strontium magnesium vanadium oxide SrMg2V2O8 [I41cd, No. 110], calculated at 600 K
functional: DFT-r2SCAN
Λ_median of heat-carrying phonons: 4.5 nm
median speed of heat-carrying phonons: 2.4 km/s
median lifetime of heat-carrying phonons: 2.0 ps

RbV(SO4)2 [R-3, No. 148], calculated at 600 K
functional: r²SCAN+U
Λ_median of heat-carrying phonons: 1.9 nm
median speed of heat-carrying phonons: 2.6 km/s
median lifetime of heat-carrying phonons: 0.81 ps

calcium palladium fluoride Ca2PdF6 [Cmce, No. 64], calculated at 600 K
functional: DFT-r2SCAN
Λ_median of heat-carrying phonons: 9.2 nm
median speed of heat-carrying phonons: 2.7 km/s
median lifetime of heat-carrying phonons: 3.1 ps

ZnMnO3 [R-3], at 300 K
functional: r²SCAN+U
Λ_median of heat-carrying phonons: 58 nm
median speed of heat-carrying phonons: 3.9 km/s
median lifetime of heat-carrying phonons: 12 ps

BiFePtO6 [P-31c], at 300 K
functional: r²SCAN+U
Λ_median of heat-carrying phonons: 64 nm
median speed of heat-carrying phonons: 2.7 km/s
median lifetime of heat-carrying phonons: 22 ps

barium lanthanum palladium oxide BaLa2PdO5 [P4/mbm, No. 127], calculated at 600 K
functional: DFT-r2SCAN
Λ_median of heat-carrying phonons: 2.1 nm
median speed of heat-carrying phonons: 2.3 km/s
median lifetime of heat-carrying phonons: 1.3 ps

barium gadolinium sulfide BaGd2S4 [Pnma, No. 62], calculated at 300 K
functional: r²SCAN+rVV10
Λ_median of heat-carrying phonons: 38 nm
median speed of heat-carrying phonons: 2.2 km/s
median lifetime of heat-carrying phonons: 17 ps

AlSiP3 [Pnma, No. 62], calculated at 300 K
functional: DFT-r2SCAN
Λ_median of heat-carrying phonons: 57 nm
median speed of heat-carrying phonons: 4.3 km/s
median lifetime of heat-carrying phonons: 12 ps

Ba3Fe2O5Te [P4/mmm, No. 123], calculated at 300 K
functional: DFT-r2SCAN
Λ_median of heat-carrying phonons: 12 nm
median speed of heat-carrying phonons: 2.5 km/s
median lifetime of heat-carrying phonons: 6.2 ps

magnesium vanadium oxide Mg2V2O7 [P-1, No. 2], calculated at 300 K
functional: DFT-r2SCAN
Λ_median of heat-carrying phonons: 7.0 nm
median speed of heat-carrying phonons: 3.0 km/s
median lifetime of heat-carrying phonons: 2.2 ps

calcium aluminum oxide CaAl2O4 [P21/m, No. 11], calculated at 600 K
functional: DFT-r2SCAN
Λ_median of heat-carrying phonons: 14 nm
median speed of heat-carrying phonons: 4.8 km/s
median lifetime of heat-carrying phonons: 2.5 ps

strontium gallium sulfide SrGaS3 [P-1, No. 2], calculated at 600 K
functional: DFT-r2SCAN
Λ_median of heat-carrying phonons: 13 nm
median speed of heat-carrying phonons: 2.2 km/s
median lifetime of heat-carrying phonons: 4.8 ps

gallium aluminum telluride Ga2AlTe3 [C2/m, No. 12], calculated at 600 K
functional: r²SCAN+rVV10
Λ_median of heat-carrying phonons: 29 nm
median speed of heat-carrying phonons: 1.6 km/s
median lifetime of heat-carrying phonons: 17 ps

Bi2FeSnO6 [P21/c], at 300 K
functional: r²SCAN+U
Λ_median of heat-carrying phonons: 11 nm
median speed of heat-carrying phonons: 2.1 km/s
median lifetime of heat-carrying phonons: 4.7 ps

Ge2TeS2 [Cc, No. 9], calculated at 300 K
functional: r²SCAN+rVV10
Λ_median of heat-carrying phonons: 12 nm
median speed of heat-carrying phonons: 1.3 km/s
median lifetime of heat-carrying phonons: 8.2 ps

magnesium hafnium oxide Mg2HfO4 [C2/m, No. 12], calculated at 300 K
functional: DFT-r2SCAN
Λ_median of heat-carrying phonons: 110 nm
median speed of heat-carrying phonons: 3.5 km/s
median lifetime of heat-carrying phonons: 29 ps